Calculated properties

trigonal Rb2NaCoH6 (P-3m1), [0001]–[1-100] shear strain: +1.2% by HSE06+BSE => median of the energy distribution of optical transitions 6.939 eV
rhombohedral Hf5Al2N3 (R-3m), uniaxial ε_[11-20] = +1%, ε⊥ = 0 by DFT-PBEsol => DOS within ~0.2 eV of EF 0.346 states/eV per atom, E(ε) − E(0) 1.557 meV per atom, axial stress under uniaxial loading (tensile positive) 3.404 GPa